Ag$_3$InAu$_4$Sr$_4$ (P1) by DFT (LDA) (remark: doubtful: it includes the strain energy of another functional's geometry) => energy of mixing from SrAuAg and SrAuIn in the C2/m structure 10.78 meV/atom